First-principles data

| Formula | System | Theory | Remark | φBn at the interface where P points from the electrode into the film [eV] | Electron Schottky barrier height with polarization pointing toward the interface [eV] | Φp (P pointing away from the interface) [eV] | p-type SBH (polarization into the interface) [eV] |
|---|---|---|---|---|---|---|---|
| Ru/o-Hf₀.₅Zr₀.₅O₂/Ru stack in short circuit ((111)-oriented Pca2_1 film, (0001)-oriented metal) | 10-cation-layer ordered-alloy film, hcp Ru coherently strained to it, single domain, atomically abrupt interfaces, cubic fluorite as the polarization reference | r²SCAN+rVV10 | the same calculation in HSE06 missed its lab check | 1.82 | 2.06 | 2.76 | 2.53 |
| wurtzite-type Al₀.₇₅Sc₀.₂₅N(0001) capacitor with Ta-terminated TaN(111) electrodes at zero bias | 8-cation-layer film, minority cations ordered in zigzag chains, NaCl-type TaN electrodes strained to the film's lattice, monodomain, sharp interfaces | LDA on r²SCAN+rVV10 geometries | the same calculation in HSE06 missed its lab check; an electrode reconstructed | 1.17 | 1.37 | 2.35 | 2.15 |
| shorted capacitor of polar (Pca21) Hf0.5Zr0.5O2 (001) on Ti-ended TiN(111) and under W(110) | 8 cation planes thick, ordered alloy, rock-salt TiN and bcc W strained to fit the film, abrupt single-domain model, polarization counted from cubic fluorite, polarized away from the top interface | RPBE on r²SCAN+rVV10 geometries | the same calculation in HSE06 missed its lab check; the film became distorted at an interface | 1.19 | 0.42 | 2.93 | 3.69 |
| Pd(111)/w-GaN(0001)/Pd(111) capacitor in short circuit | ferroelectric: 8 cation layers, single domain, electrodes: FCC Pd strained to the ferroelectric, interfaces: abrupt | self-consistent HSE06 on r²SCAN+rVV10 geometries | the same calculation in HSE06 missed its lab check; in GaN, electron barriers came out too high and hole barriers too low; a hybrid is unreliable in the metal | 2.08 | 1.86 | 1.18 | 1.40 |
| (001)-oriented SrRuO₃/P4mm-BaTiO₃/SrRuO₃ heterostructure with SrO-terminated electrodes under short-circuit boundary conditions | 17 cation planes thick, ending in TiO2, cubic perovskite SrRuO3 strained to fit the film, abrupt single-domain model, with Hf in place of all the outermost cations at its top interface, polarized away from the top interface | r²SCAN+rVV10 | the same calculation in HSE06 missed its lab check | 1.02 | 0.34 | 1.19 | 1.87 |
| a shorted capacitor of polar (Pca21) Hf0.5Zr0.5O2 (001) between W(110) electrodes | 8 cation planes thick, ordered alloy, bcc W strained to fit the film, abrupt single-domain model, polarization counted from cubic fluorite, with 1 O removed for each outermost cation at its top interface, polarized toward the top interface | PBEsol with a finer k-mesh on r²SCAN+rVV10 geometries | the same calculation in HSE06 missed its lab check | 1.17 | 0.39 | 2.84 | 3.61 |
| (001)-oriented SrRuO₃/P4mm-PbTiO₃/SrRuO₃ heterostructure with RuO₂-terminated electrodes under short-circuit boundary conditions | ferroelectric thickness 17 cation layers, PbO terminal planes, -1% strain along both in-plane axes, cubic perovskite SrRuO₃ contacts strained to match the film, ideally abrupt interfaces, one domain | PBEsol on r²SCAN+rVV10 geometries | the same calculation in HSE06 missed its lab check; sensitive to spin; carriers spilled into the film in r2SCAN+rVV10, so barriers and fields reflect a pinned band edge, not the interface | 1.10 | -0.22 | 0.55 | 1.87 |
| a shorted capacitor of polar (Pca21) HfO2 (001) between Co-ended CoSi2(001) electrodes | 8 cation planes thick, fluorite-type CoSi2 strained to fit the film, abrupt single-domain model, polarization counted from cubic fluorite | r²SCAN+rVV10 | the same calculation in HSE06 missed its lab check; the electrode is strained by up to 5.6% | 1.92 | 3.17 | 3.12 | 1.87 |